crystal; symmetry; system; functional; remark; top optical phonon [cm-1]
BaReN3; Cmcm; cell parameters taken from BaMnN3; PBEsol; without LO-TO splitting; 1383
K2PbSnBi2; P3m1; -; PET-MAD-S 1.6 (machine-learned potential); without LO-TO splitting; 138